Task: estimate the transition-state theory on r2SCAN+rVV10 result for the reaction O-H* + HfCl4 → O-HfCl3* + HCl at a full inhibitor layer of 1,2,4-triazole (bound by triazole + OH* → C2H2N3* + H2O; 3.4 per nm²) on amorphous SiO2 with 4.1 OH/nm² (1.45 nm² cell, gas at 10 Pa) (remark: not checked against measurements; one patch of a glass that a learned potential made; the slab has a lower form; with estimated vibrations).
Answer: log₁₀ of the net reaction rate per surface site (s⁻¹) at 150 °C, side reactions ignored -15.6, log₁₀ of the net reaction rate per surface site (s⁻¹) at 250 °C, side reactions ignored -10.2 and log₁₀ of the net reaction rate per surface site (s⁻¹) at 350 °C, side reactions ignored -7.5

Q: What does transition-state theory on HSE06-D3(BJ)//r2SCAN+rVV10 give for the reaction O-H* + Ti(NMe2)4 → O-Ti(NMe2)3* + HNMe2 (Ti(NMe2)4 = tetrakis(dimethylamido)titanium) on amorphous Al2O3 with 7.2 OH/nm² (1.11 nm² cell, gas at 10 Pa) (remark: r2SCAN+rVV10 missed its lab check on sticking probabilities; one patch of a glass that a learned potential made; other bonds change too; the slab has a lower form)?
A: The log₁₀ of the net reaction rate per surface site (s⁻¹) at 150 °C, side reactions ignored is 4.2, the log₁₀ of the net reaction rate per surface site (s⁻¹) at 250 °C, side reactions ignored is 3.9, the log₁₀ of the net reaction rate per surface site (s⁻¹) at 350 °C, side reactions ignored is 2.4 and the log₁₀ of the net reaction rate per surface site (s⁻¹) at 450 °C, side reactions ignored is 1.1.

Q: What does transition-state theory on ωB97M-V//r2SCAN+rVV10 give for the reaction N-H* + HfCp(NMe2)3 → N-Hf(C5H5)(NMe2)2* + HNMe2 (HfCp(NMe2)3 = (cyclopentadienyl)tris(dimethylamido)hafnium) at a full inhibitor layer of benzenethiol (bound by PhSH + NH2* → C6H5S* + NH3; 3.4 per nm²), less one molecule per cell, on amorphous Si3N4 with 4.3 NH2 and 4.3 NH per nm² (1.16 nm² cell, gas at 10 Pa) (remark: not checked against measurements; its edge-sharing tetrahedra may be unusually reactive; one patch of a glass that a learned potential made; the slab has a lower form; with estimated vibrations)?
A: The log₁₀ of the net reaction rate per surface site (s⁻¹) at 150 °C, side reactions ignored is -14.6, the log₁₀ of the net reaction rate per surface site (s⁻¹) at 250 °C, side reactions ignored is -12.8 and the log₁₀ of the net reaction rate per surface site (s⁻¹) at 350 °C, side reactions ignored is -11.6.

Task: estimate the transition-state theory on r2SCAN+rVV10 result for the reaction O-[C5H13O2Si]* + MoO2Cl2 → O-MoO2Cl* + [C5H13O2Si]Cl at a full inhibitor layer of trimethoxy(propyl)silane (bound by Si(nPr)(OMe)3 + H* → SiC5H13O2* + CH4O; 1.8 per nm²) on TiN(111) with a full monolayer of O at the next-layer N lattice sites and 1/3 ML H bonded to O (1.62 nm² cell, gas at 10 Pa) (remark: not checked against measurements; a surface atom is drawn up, over an unknown barrier; from a constrained structure, not a true saddle; other bonds change too; the adsorbed precursor is ionized, so this holds only at about one per cell; with estimated vibrations).
Answer: log₁₀ of the net reaction rate per surface site (s⁻¹) at 250 °C, side reactions ignored -1.6, log₁₀ of the net reaction rate per surface site (s⁻¹) at 400 °C, side reactions ignored -1.2 and log₁₀ of the net reaction rate per surface site (s⁻¹) at 550 °C, side reactions ignored -1.1

Q: What does transition-state theory on optB88-vdW//r2SCAN+rVV10 give for the reaction HfCp(NMe2)3 → Hf(C5H5)(NMe2)2* + NMe2* (HfCp(NMe2)3 = (cyclopentadienyl)tris(dimethylamido)hafnium) on Ru(0001)-(1×1)-H with H in fcc sites (1.01 nm² cell, gas at 10 Pa) (remark: r2SCAN+rVV10 missed its lab check on sticking probabilities; a lower path may exist; a lower, reacted state exists; another reaction may be faster; crowded by its periodic images; the product can fall back, so it assumes a further step that takes 1 s; with estimated vibrations)?
A: The log₁₀ of the net reaction rate per surface site (s⁻¹) at 150 °C, side reactions ignored is -16.0, the log₁₀ of the net reaction rate per surface site (s⁻¹) at 250 °C, side reactions ignored is -15.9, the log₁₀ of the net reaction rate per surface site (s⁻¹) at 350 °C, side reactions ignored is -15.9 and the log₁₀ of the net reaction rate per surface site (s⁻¹) at 450 °C, side reactions ignored is -15.8.

Task: estimate the transition-state theory on optB88-vdW//r2SCAN+rVV10 result for the reaction MoO2Br2 → MoO2Br2* (between the inhibitors) at a full inhibitor layer of bis(dimethylamino)dimethylsilane (bound by SiMe2(NMe2)2 → SiC6H17N2* + ½ H2; 2.0 per nm²) on clean Mo(110) surface (1.54 nm² cell, gas at 10 Pa) (remark: not checked against measurements; from a constrained structure, not a true saddle; the adsorbed precursor is ionized, so this holds only at about one per cell; the inhibitors move aside, over an unknown barrier; the top may be a constrained point on the way into the layer; with estimated vibrations).
Answer: log₁₀ of the net reaction rate per surface site (s⁻¹) at 250 °C, side reactions ignored 4.1, log₁₀ of the net reaction rate per surface site (s⁻¹) at 400 °C, side reactions ignored 4.1 and log₁₀ of the net reaction rate per surface site (s⁻¹) at 550 °C, side reactions ignored 4.0

Task: estimate the transition-state theory on HSE06-D3(BJ)//r2SCAN+rVV10 result for the reaction Hf(NMe2)4 → Hf(NMe2)3* + NMe2* (Hf(NMe2)4 = tetrakis(dimethylamido)hafnium) at a full inhibitor layer of aniline (bound by aniline + OH* → C6H6N* + H2O; 4.2 per nm²) on Cu2O(100) with 5.6 bridging OH per nm² (a model of copper's native oxide) (1.43 nm² cell, gas at 10 Pa) (remark: not checked against measurements; from a constrained structure, not a true saddle; the final products' energy is unknown; with estimated vibrations).
Answer: log₁₀ of the net reaction rate per surface site (s⁻¹) at 150 °C, side reactions ignored -68.1, log₁₀ of the net reaction rate per surface site (s⁻¹) at 250 °C, side reactions ignored -56.1 and log₁₀ of the net reaction rate per surface site (s⁻¹) at 350 °C, side reactions ignored -48.0

Q: What does transition-state theory on r2SCAN+rVV10 give for the reaction MoCl5 → MoCl4* + Cl* (with one of the surface's O pulled off it and onto the Mo) on amorphous TiO2 with 4.1 OH per nm² (1.46 nm² cell, gas at 10 Pa) (remark: this method missed its lab check on sticking probabilities; a higher saddle may lie on the way; includes a surface proton's move; one patch of a glass that a learned potential made; other bonds change too; the product can fall back, so it assumes a further step that takes 1 s)?
A: The log₁₀ of the net reaction rate per surface site (s⁻¹) at 150 °C, side reactions ignored is 4.2, the log₁₀ of the net reaction rate per surface site (s⁻¹) at 250 °C, side reactions ignored is 4.1, the log₁₀ of the net reaction rate per surface site (s⁻¹) at 350 °C, side reactions ignored is 1.9 and the log₁₀ of the net reaction rate per surface site (s⁻¹) at 450 °C, side reactions ignored is -0.3.

Task: estimate the transition-state theory on rev-vdW-DF2//r2SCAN+rVV10 result for the reaction MoOF4 → MoF4* + O* at a full inhibitor layer of butanethiol (bound by BuSH → C4H9* + S* + ½ H2; 2.7 per nm²), less one molecule per cell, on clean W(110) surface (1.48 nm² cell, gas at 10 Pa) (remark: not checked against measurements; the product can fall back, so it assumes a further step that takes 1 s; with estimated vibrations).
Answer: log₁₀ of the net reaction rate per surface site (s⁻¹) at 250 °C, side reactions ignored 1.7, log₁₀ of the net reaction rate per surface site (s⁻¹) at 400 °C, side reactions ignored 1.5 and log₁₀ of the net reaction rate per surface site (s⁻¹) at 550 °C, side reactions ignored 1.4

Task: estimate the transition-state theory on HSE06-D3(BJ)//r2SCAN+rVV10 result for the reaction [C6H5N]H* + Hf(NEtMe)4 → [C6H5N]Hf(NEtMe)3* + HNEtMe (Hf(NEtMe)4 = tetrakis(ethylmethylamido)hafnium) at a full inhibitor layer of aniline (bound by aniline + OH* → C6H6N* + H2O; 4.2 per nm²), less one molecule per cell, on amorphous HfO2 with 6.7 OH/nm² (1.19 nm² cell, gas at 10 Pa) (remark: not checked against measurements; crowded by its periodic images; one patch of a glass that a learned potential made; with estimated vibrations).
Answer: log₁₀ of the net reaction rate per surface site (s⁻¹) at 150 °C, side reactions ignored -5.5, log₁₀ of the net reaction rate per surface site (s⁻¹) at 250 °C, side reactions ignored -5.2 and log₁₀ of the net reaction rate per surface site (s⁻¹) at 350 °C, side reactions ignored -5.0

Task: estimate the transition-state theory on ωB97M-V//r2SCAN+rVV10 result for the reaction Ge-H* + aniline → Ge-NHPh* + H2 on Si0.5Ge0.5(100), with OH on each dimer's Si and H on its Ge, on alternate sides of the row (1.22 nm² cell, gas at 10 Pa) (remark: r2SCAN+rVV10 missed its lab check on sticking probabilities; one random arrangement of the alloy; with estimated vibrations).
Answer: log₁₀ of the net reaction rate per surface site (s⁻¹) at 150 °C, side reactions ignored -14.0, log₁₀ of the net reaction rate per surface site (s⁻¹) at 250 °C, side reactions ignored -11.6, log₁₀ of the net reaction rate per surface site (s⁻¹) at 350 °C, side reactions ignored -10.0 and log₁₀ of the net reaction rate per surface site (s⁻¹) at 450 °C, side reactions ignored -8.8

Q: What does transition-state theory on HSE06-D3(BJ)//r2SCAN+rVV10 give for the reaction O-[C3H9Si]* + Hf(NMe2)4 → O-Hf(NMe2)3* + [C3H9Si]NMe2 (Hf(NMe2)4 = tetrakis(dimethylamido)hafnium) at a full inhibitor layer of (dimethylamino)trimethylsilane (bound by SiMe3(NMe2) + H* → SiC3H9* + C2H7N; 3.9 per nm²) on amorphous Ta2O5 with 4.7 OH per nm² (1.27 nm² cell, gas at 10 Pa) (remark: not checked against measurements; from a constrained structure, not a true saddle; one patch of a glass that a learned potential made; the final products' energy is unknown; the slab has a lower form; with estimated vibrations)?
A: The log₁₀ of the net reaction rate per surface site (s⁻¹) at 150 °C, side reactions ignored is -40.6, the log₁₀ of the net reaction rate per surface site (s⁻¹) at 250 °C, side reactions ignored is -34.1 and the log₁₀ of the net reaction rate per surface site (s⁻¹) at 350 °C, side reactions ignored is -29.7.

Task: estimate the transition-state theory on HSE06-D3(BJ)//r2SCAN+rVV10 result for the reaction O-H* + RuO4 → O* and (RuO4·H)* on native oxide of tungsten, modeled as amorphous WO3 with 4.1 OH per nm² (1.46 nm² cell, gas at 10 Pa) (remark: r2SCAN+rVV10 missed its lab check on sticking probabilities; one patch of a glass that a learned potential made; the product can fall back, so it assumes a further step that takes 1 s; with estimated vibrations).
Answer: log₁₀ of the net reaction rate per surface site (s⁻¹) at 150 °C, side reactions ignored -18.9, log₁₀ of the net reaction rate per surface site (s⁻¹) at 250 °C, side reactions ignored -17.6, log₁₀ of the net reaction rate per surface site (s⁻¹) at 350 °C, side reactions ignored -16.6 and log₁₀ of the net reaction rate per surface site (s⁻¹) at 450 °C, side reactions ignored -15.9

Q: What does transition-state theory on optB88-vdW//r2SCAN+rVV10 give for the reaction HfCpCl3 → HfCl3* + C5H5* (HfCpCl3 = trichloro(cyclopentadienyl)hafnium) at a full inhibitor layer of aniline (bound by aniline → C6H6N* + ½ H2; 5.4 per nm²), less one molecule per cell, on clean Cu(111) surface (1.48 nm² cell, gas at 10 Pa) (remark: not checked against measurements; the product can fall back, so it assumes a further step that takes 1 s; the top may be a constrained point on the way into the layer; with estimated vibrations)?
A: The log₁₀ of the net reaction rate per surface site (s⁻¹) at 150 °C, side reactions ignored is -33.3, the log₁₀ of the net reaction rate per surface site (s⁻¹) at 250 °C, side reactions ignored is -29.5 and the log₁₀ of the net reaction rate per surface site (s⁻¹) at 350 °C, side reactions ignored is -27.0.

Q: What does transition-state theory on optB88-vdW//r2SCAN+rVV10 give for the reaction [C4H7O]* + Hf(NMe2)4 → NMe2* + [C4H7O]Hf(NMe2)3* (Hf(NMe2)4 = tetrakis(dimethylamido)hafnium) at a full inhibitor layer of butanal (bound by butanal → C4H7O* + H*; 3.8 per nm²) on clean (001) surface of C54-TiSi2 (1.57 nm² cell, gas at 10 Pa) (remark: not checked against measurements; from a constrained structure, not a true saddle; other bonds change too; the product can fall back, so it assumes a further step that takes 1 s; the slab has a lower form; with estimated vibrations)?
A: The log₁₀ of the net reaction rate per surface site (s⁻¹) at 150 °C, side reactions ignored is -17.2, the log₁₀ of the net reaction rate per surface site (s⁻¹) at 250 °C, side reactions ignored is -17.5 and the log₁₀ of the net reaction rate per surface site (s⁻¹) at 350 °C, side reactions ignored is -17.7.